DFT results

## Al8SbAs7 (F-43m), Hf on Al's site, an ordered alloy, on the 16e site with 4 As neighbours at a mean 2.48 Å
DFT-r2SCAN results
nearest-neighbour Hf–As distance, charge state 0: 2.60 Å
off-center distance of the Hf dopant, charge state 0: 0.04 Å